CdZn2S2Te (Imm2), Cu substituting for Zn, 25% Cu by optPBE-vdW (remark: doubtful) → calculated widest gap near the Fermi level 0.534 eV